First-principles data

Formula & Symmetry & Case & Functional & Remark & Result \\
\hline
WMoC & P-3m1 & - & PBEsol & - & atomic volume 12 Å³ per atom \\
Mg₅HfAu₆ & P1̄ & neutral missing Mg atom (v_{Mg}) (site 3 of 3), simulation box of 24 atoms & r2SCAN & - & average outward displacement of the defect's nearest neighbors -0.160 Å; maximum host-atom displacement 0.197 Å \\
MgZr₅Zn₄ (110) & P4/mmm & 9.4-Å-thick slab & PET-OMat-S (machine-learned potential) & - & surface energy per unit area 1.4 J/m^2 \\
YScB₄ & P6/mmm & Hf at the Y position (Hf_{Y}), on 1 of 9 sublattice sites & LDA & - & average DOS within approximately ±0.4 eV of the Fermi level 0.315 states/eV per atom \\
CoCl₃ (cobaltic chloride) & - & neutral missing Co atom (v_{Co}) in a sheet, simulation box of 32 atoms & HSE06 & - & IP 7.8 eV \\
LaRhNiP₂ & P4/nmm & - & PET-OMat-S (machine-learned potential) & - & polycrystalline shear modulus in the Voigt-Reuss-Hill approximation 75.41 GPa; polycrystalline Young's modulus (Hill) 192.0 GPa; c11 214.4 GPa; c12 103.3 GPa; c13 100.1 GPa; c33 233.5 GPa \\
Ta2NbMoC3 & R3m & Mn substituting for Ta (3-fold site), 1 in 8 & PBEsol & - & substitutional energy 0.8 eV \\
CaBiSe₂Br & C2/m & - & HSE06 & - & theoretical band gap 2.3 eV \\
Cs₂SnPbSe₆ & P1 & - & HSE06 & doubtful: it relaxed to a cell whose proportions differ from the given one's by over 8% & atomic volume 38 Å³ per atom \\
Ti₂Ga₃ (110) & P4/m & 8.8-Å-thick slab & r2SCAN & - & average DOS within approximately ±0.2 eV of the Fermi level 0.785 states/eV per atom \\
MgPt2Si2 & C2/m & - & MACE-MPA-0 (machine-learned potential) & - & polycrystalline shear modulus in the Voigt-Reuss-Hill approximation 54.93 GPa; polycrystalline Young's modulus (Hill) 146.3 GPa; polycrystalline Poisson's ratio ν (Hill average) 0.332; aggregate compressional wave velocity V_P 4.832 km s⁻¹; transverse sound velocity v_t of the polycrystalline aggregate 2.423 km s⁻¹; elastic Debye temperature θ_D 316.5 K \\
1T-titanium disulphide & P3̄m1 & Se at the S position (Se_{S}), on 1 of 18 sublattice sites & optB88-vdW & doubtful: it includes the strain energy of another functional's geometry & substitutional energy 0.5 eV \\
SrMg₂Pt (112̄0) & R3m & 13.8-Å-thick slab & vdW-DF3-opt1 & - & E_vac − E_F 3.2 eV \\
CaAu₂In & Fm3̄m & Hg at the Au position (Hg_{Au}), on 1 of 16 sublattice sites & rMS-RPBEl & doubtful: it includes the strain energy of another functional's geometry & substitutional energy 0.3 eV \\
Mg₁₄NiSn & P6̄m2 & neutral C interstitial defect (Cᵢ), 32-atom cell, μ_i = μ_i(pure element) & r2SCAN & doubtful: the cells may differ in a second way, such as a distortion that only some of them made, so their differences needn't come from the stated change & formation energy 0.7 eV \\
Nb₂O₃ (diniobium trioxide) & R3̄ & (101̄1) surface, 12.5-Å-thick slab & N12-SX & - & theoretical band gap 1.1 eV \\